Computed values

(112̄0) CoPtNiSi₃ surface (R3m, no. 160), 3.7 Å slab | r²SCAN+rVV10 (remark: doubtful: the cells may differ in a second way, such as a distortion that only some of them made, so their differences needn't come from the stated change) | density of states within about 0.2 eV of the Fermi energy 0.649 states/eV per atom